DFT results

Zn4S3 [P-43m] was studied in r2SCAN meta-GGA, where its electronic permittivity by r2SCAN equals 10.18. SrYSi4N7 [P6_3mc] was studied in r2SCAN meta-GGA, where its electronic permittivity by r2SCAN equals 4.71. Rb4K4I7Br [P-43m] was studied in r2SCAN meta-GGA, where its electronic permittivity by r2SCAN equals 3.07. Within r2SCAN meta-GGA, RbAlP2O6Cl2 [P-3m1] is found to have an electronic permittivity by r2SCAN of 2.36. HfZrO4 [P-4m2] was studied in r2SCAN meta-GGA, where its electronic permittivity by r2SCAN equals 4.90. BaY2Si3O10 [P2_1/m] was studied in r2SCAN meta-GGA, where its electronic permittivity by r2SCAN equals 3.05. scheelite-type BaMoO4 [I4_1/a] was studied in r2SCAN meta-GGA, where its electronic permittivity by r2SCAN equals 3.38. Within r2SCAN meta-GGA, Cu2ZnSiO4 [C2/c] is found to have an electronic permittivity by r2SCAN of 5.48. KAlSe2 [I-42d] was studied in r2SCAN meta-GGA, where its electronic permittivity by r2SCAN equals 4.25. AlOCl [Pmmn] was studied in r2SCAN meta-GGA, where its electronic permittivity by r2SCAN equals 2.91. Within r2SCAN meta-GGA, LiTi2(PO4)3 [R-3c] is found to have an electronic permittivity by r2SCAN of 3.58. Within r2SCAN meta-GGA, MgGa2Se4 [I-4] is found to have an electronic permittivity by r2SCAN of 6.03. Within r2SCAN meta-GGA, InCl [Cmcm] is found to have an electronic permittivity by r2SCAN of 6.39. Tl2CdO2Cl4 [C2/m] was studied in r2SCAN meta-GGA, where its electronic permittivity by r2SCAN equals 4.11. Within r2SCAN meta-GGA, LaCuSe2 [P21/c] is found to have an electronic permittivity by r2SCAN of 9.30. B4O5S [P-1] was studied in r2SCAN meta-GGA, where its electronic permittivity by r2SCAN equals 2.67. Ca3InP3 [Pnma] was studied in r2SCAN meta-GGA, where its electronic permittivity by r2SCAN equals 8.28. Within r2SCAN meta-GGA, Na2MoO4 [I-42d] is found to have an electronic permittivity by r2SCAN of 2.39. Within r2SCAN meta-GGA, wolframite-type GaTaO4 [P2/c] is found to have an electronic permittivity by r2SCAN of 4.63. LaOI [P4/nmm] was studied in r2SCAN meta-GGA, where its electronic permittivity by r2SCAN equals 4.43. Within r2SCAN meta-GGA, LaY2O3Br3 [C2/m] is found to have an electronic permittivity by r2SCAN of 3.61. Within r2SCAN meta-GGA, PbBiO(PO4) [P-1] is found to have an electronic permittivity by r2SCAN of 4.06. Within r2SCAN meta-GGA, CuGaCl4 [P-43n] is found to have an electronic permittivity by r2SCAN of 2.57. Within r2SCAN meta-GGA, CuBeGaCl6 [Cc] is found to have an electronic permittivity by r2SCAN of 2.35. ZnAl2Se4 [I-4] was studied in r2SCAN meta-GGA, where its electronic permittivity by r2SCAN equals 5.64. Within r2SCAN meta-GGA, Tl8Si3Te3Se7 [P1] is found to have an electronic permittivity by r2SCAN of 9.61. TlOCl [Pmmn] was studied in r2SCAN meta-GGA, where its electronic permittivity by r2SCAN equals 4.66. Within r2SCAN meta-GGA, SiAs2O7 [P63/m] is found to have an electronic permittivity by r2SCAN of 2.90. Within r2SCAN meta-GGA, MgGaCl3 [R-3] is found to have an electronic permittivity by r2SCAN of 3.39. larnite (Ca2SiO4) was studied in r2SCAN meta-GGA, where its electronic permittivity by r2SCAN equals 3.10. Within r2SCAN meta-GGA, MgSO4·H2O [C2/c] is found to have an electronic permittivity by r2SCAN of 2.38. sulvanite-type Cu3TaS4 [P-43m] was studied in r2SCAN meta-GGA, where its electronic permittivity by r2SCAN equals 5.97.